{"formula": "diamond cubic silicon", "sg": "Fd-3m", "case": "C interstitial complexed with the H interstitial, charge -1, C1 symmetry, local vibrational mode: the highest of 6, mainly a stretch of C-H", "xc": "RPBE at r²SCAN's lattice", "harmonic vibrational frequency (64-site supercell, single k-point) [cm-1]": 2835}
{"formula": "α-cristobalite SiO2(101) with a single-silanol density of 4.9 nm⁻²", "case": "band of the C-C stretch of CH bonded to two C (mixed with the bend of CH bonded to two C; skeletal bend at Si bonded to C and three O; the 3rd highest in wavenumber of 4 such; one mode per cell) at the reacting site after the step O-H* + SiPh(OMe)3 → O-SiPh(OMe)2* + MeOH, 1.6 nm² cell", "xc": "r²SCAN+rVV10", "remark": "such values missed their lab check in r2SCAN+rVV10; the product may have lower forms", "harmonic vibrational wavenumber ν̃ [cm-1]": 1324}